First-principles data

At the HSE06 level, an interstitial Co atom (Coᵢ) in zinc-blende ZnTe shows a distance from the Co atom to its nearest neighbour, Zn (charge +1) of 2.70 Å, a distance from the Co atom to its nearest neighbour, Zn (charge 0) of 2.51 Å and a distance from the Co atom to its nearest neighbour, Zn (charge -1) of 2.41 Å.